First-principles data

clean Cu(111), surface Cu atom (bonded to 9 Cu, and to O of the adsorbate; 0.1 Å above the adsorbate-free surface's top heavy atom) beside intact adsorbed SiMe3(OH), adsorbate coverage of 1.14 per nm² / PBEsol ΔSCF on r2SCAN+rVV10 geometries (remark: its lab check passed, but had no case like this) / core-level Cu 2p3/2 binding energy (from the Fermi level, calibrated to one measured line) 932.42 eV / core-level Cu 2p3/2 binding-energy shift (relative to the substrate's own line) -0.39 eV
bare (111) face of Cu2O, surface Cu atom (bonded to O, and to N of the adsorbate; 0.3 Å below the adsorbate-free surface's top heavy atom) beside intact adsorbed SiMe3(NMe2), adsorbate coverage of 0.81 per nm² / PBEsol ΔSCF on r2SCAN+rVV10 geometries (remark: its lab check passed, but had no case like this; another termination may be more stable; the surface is metastable, as it has a lower form; its calibration, in a metal, may not carry over; less sure for a transition metal in a compound) / core-level Cu 2p3/2 binding energy (from the vacuum level of the adsorbate-free surface, calibrated to one measured line) 937.70 eV